Computed values

At the r²SCAN with the gap of HSE06, with independent particles level, GaAl2N3 [Cmc21] shows a max. principal RI (λ = 532 nm) of 2.14. According to r²SCAN with the gap of HSE06, with independent particles, La<sub>2</sub>O<sub>4</sub>Zn [Pnma] has a max. principal RI (λ = 532 nm) of 1.97.